1. Cu5In [R32]: PBEsol resistivity ρ at 300 K 4.3 μΩ-cm
2. TaGeSi [#15]: PBEsol resistivity ρ at 300 K 28.9 μΩ-cm; vs experimental value: TaGeSi (P6222): resistivity = 60 μΩ cm (298 K)
3. Pt7Cu [Fm-3m]: r2SCAN resistivity ρ at 300 K 10.0 μΩ-cm
4. Pd3Cu [#194]: r2SCAN resistivity ρ at 300 K 11.8 μΩ-cm
5. TiZr5C3 [R3]: PBEsol resistivity ρ at 300 K 42.3 μΩ-cm
6. PtNiCuAl3 [P3m1], +2.4% uniaxial strain along [1-100]: r2SCAN resistivity ρ at 300 K 9.7 μΩ-cm
7. BaRhGa3 [#107]: PBEsol resistivity ρ at 300 K 33.3 μΩ-cm
8. Sc3C [#166]: PBEsol resistivity ρ at 300 K 77.1 μΩ-cm